First-principles data

A (010)-oriented surface of ordered Hg0.2Zn0.8Se0.2Te0.8 (Cm, No. 8) (4.3 Å thick film) was studied in DFT (r2SCAN), where its electron affinity equals 3.3 eV.
A (11-20)-oriented surface of P1 Rb1 Zn1 (P63/mmc, No. 194) (10.1 Å thick film) was studied in DFT (LDA), where its electron affinity equals 2.7 eV.
Within HSE06+D3, an isolated sheet of Ga1 Sb1 Te3 (P21/m, No. 11) (1-layer) is found to have an electron affinity of 4.4 eV.
Within DFT (PBEsol), a (100)-oriented surface of Li2 Ra1 Se4 Sn1 (I-42m, No. 121) (10.7 Å thick film) is found to have an electron affinity of 4.0 eV.
A sheet of In4S2Se3Te was studied in HLE16 (remark: doubtful), where its electron affinity equals 6.5 eV.
An isolated sheet of Cl4 Na1 O1 Ta1 (C2/m, No. 12) (1-layer) was studied in r2SCAN+D3(BJ), where its electron affinity equals 4.9 eV.
The (11-20) surface of LaPtBi (P63mc) (9.4 Å film) was studied in hybrid DFT (HSE06), where its electron affinity equals 3.5 eV.
Within DFT (r2SCAN), an isolated sheet of Cr1 In1 S3 (Cmc21, No. 36) (1-layer) is found to have an electron affinity of 5.0 eV.
Within BEEF-vdW, the (100) surface of Ba2Cu2Cd2S5 (C2/m) (19.9 Å film) is found to have an electron affinity of 2.9 eV.
A (001)-oriented surface of Au2 Ba1 Se4 Si1 (I222, No. 23) (4.1 Å thick film) was studied in hybrid DFT (HSE06), where its electron affinity equals 3.2 eV.
An isolated sheet of ordered W0.4Mo0.6Se2 (Cm, No. 8) (1-layer) was studied in r2SCAN+D3(BJ), where its electron affinity equals 3.9 eV.
Within DFT (r2SCAN), a (110)-oriented surface of Hg2 Mg1 S1 Se2 (Cmc21, No. 36) (12.6 Å thick film) is found to have an electron affinity of 4.4 eV.
A (010)-oriented surface of Ba1 Cl1 N3 (P21/m, No. 11) (8.9 Å thick film) was studied in BEEF-vdW, where its electron affinity equals 1.9 eV.
A (11-20)-oriented surface of ordered Mg0.25Zn0.75S0.25Se0.75 (P3m1, No. 156) (9.9 Å thick film) was studied in v2-sregTM, where its electron affinity equals 3.6 eV.
The (11-20) surface of Sr2Ag2PBi (P3m1) (4.6 Å film) was studied in hybrid DFT (HSE06), where its electron affinity equals 2.4 eV.
A (11-20)-oriented surface of ordered Mg0.5Cd0.5S0.5Se0.5 (P3m1, No. 156) (4.2 Å thick film) was studied in HSE12, where its electron affinity equals 3.1 eV.
Within rev-vdW-DF2, a (010)-oriented surface of Cd1 Cu2 Se3 Si1 Te1 (Cm, No. 8) (4.1 Å thick film) is found to have an electron affinity of 4.1 eV.
A (111)-oriented surface of H6 Ru1 Sr2 (Fm-3m, No. 225) (13.0 Å thick film) was studied in HISS+SOC, where its electron affinity equals 0.7 eV.
A (010)-oriented surface of Ge1 Li2 Pb1 S3 Se1 (Cm, No. 8) (9.2 Å thick film) was studied in hybrid DFT (HSE06), where its electron affinity equals 2.8 eV.
Neutral antisite selenium on the indium sublattice (SeIn) in a sheet of In1 S1 Sb1 Se2 (35 atoms per supercell) was studied in r2SCAN+D3(BJ) (remark: doubtful), where its electron affinity equals 4.6 eV.
Within SOGGA, a (010)-oriented surface of Br1 F3 Rb1 Sb1 (P-1, No. 2) (6.8 Å thick film) is found to have an electron affinity of 2.1 eV.
Within HISS, a (100)-oriented surface of ordered In0.2Ga0.8P0.4As0.6 (I-4m2, No. 119) (4.0 Å thick film) is found to have an electron affinity of 3.5 eV.
Within r2SCAN+rVV10, a (010)-oriented surface of Ag1 Ba1 Bi1 Te3 (P21/m, No. 11) (6.8 Å thick film) is found to have an electron affinity of 3.6 eV.
A (100)-oriented surface of ordered ZnS0.25Te0.75 (I-42m, No. 121) (8.8 Å thick film) was studied in hybrid DFT (HSE06), where its electron affinity equals 3.5 eV.
The (010) surface of Ga2S3 (Cm) (5.5 Å film) was studied in DFT (r2SCAN), where its electron affinity equals 4.2 eV.
Within N12, the (110) surface of Sr4CaTe5 (I4/mmm) (13.1 Å film) is found to have an electron affinity of 2.4 eV.
A (110)-oriented surface of As2 In1 K2 Li1 (Cmce, No. 64) (4.9 Å thick film) was studied in DFT (r2SCAN), where its electron affinity equals 2.5 eV.
A (010)-oriented surface of Ba1 Ca1 Sn1 (Pnma, No. 62) (10.5 Å thick film) was studied in MS1, where its electron affinity equals 2.3 eV.
A (11-20)-oriented surface of Al2 As5 B2 Ga1 (R3m, No. 160) (7.5 Å thick film) was studied in DFT (r2SCAN), where its electron affinity equals 4.2 eV.
Within hybrid DFT (HSE06), a (001)-oriented surface of K1 Li1 O1 (Cmce, No. 64) (12.8 Å thick film) is found to have an electron affinity of 1.7 eV.
A (010)-oriented surface of Hg1 I1 Sb1 Te1 (Cm, No. 8) (10.6 Å thick film) was studied in DFT (PBEsol), where its electron affinity equals 4.3 eV.
A (100) thin film of Pb2 S3 Sn1 (thickness ≈ 8 Å, indexed as {110} in the underlying cubic cell) was studied in vdW-DF3-opt1, where its electron affinity equals 3.6 eV.